Computed values

Task: estimate the r2SCAN+rVV10 result for hexagonal wurtzite Al0.75Sc0.25N with a cation-site Mg fraction of 2.08% and an anion-site O fraction of 2.08% (stress-free, single Al35Sc12MgN47O special quasirandom structure, collective polarization reversal through the hexagonal-BN-like intermediate) (remark: not checked against measurements).
Answer: transition-state energy for polarization switching, relative to the initial polar state 120.1 meV per formula unit and E_reversed − E_initial (dopants fixed in place) 11.3 meV per formula unit

Q: What does GGA-PBEsol give for w-ZnO:Mg with Mg at 50% of cation sites (film orientation (0001), biaxial strain +1%, one Zn24Mg24O48 SQS, switching path: uniform, via layered hexagonal) (remark: not checked against measurements)?
A: The transition-state energy for polarization switching, relative to the initial polar state is 119.2 meV per formula unit and the E_reversed − E_initial (dopants fixed in place) is 0.0 meV per formula unit.